Computed values

Crystal  Space group  Method  Result
trigonal LiCrSe₂  #164  DFT-r2SCAN  theoretical band gap E_g 1.05 eV
Cs2ZnSiTe4  C2  r²SCAN+rVV10  mean refractive index change per unit pressure 110.38 10⁻³ per GPa; max. stress optical coefficient (SOC) 86.72 per TPa; highest AO figure of merit for longitudinal acoustic waves 502.96 10⁻¹⁵ s³/kg; maximum n⁷p²/(ρv) for Brillouin scattering 2685 10⁻⁹ m² s/kg
orthorhombic Li₂CuSiP  #44  DFT-r2SCAN  highest zone-centre vibrational wavenumber excluding the longitudinal-optical (LO) shift 520 1/cm; lowest optic-mode frequency ω_opt,min 152 1/cm; root-mean-square vibrational frequency 290 1/cm
rhombohedral NiPo₂Cl  #166  DFT-r2SCAN  magnetization M 0.00 μB per atom